α-cristobalite SiO2(101) with 4.9 single silanols per nm², band of the rock of CH3 bonded to C (mixed with the C-C stretch of CH3 bonded to C; the 3rd highest in wavenumber of 3 such; 2 modes per cell) at the reacting site after the step O-SiMe3* + AlMe2(OiPr) → O-AlMe(OiPr)* + SiMe4 (earlier: SiMe3(NMe2) binds at O-H and loses NMe2 as HNMe2), 1.6 nm² cell | r2SCAN+rVV10 (remark: the product may have lower forms) | band composition (share of the assigned motion) 72 %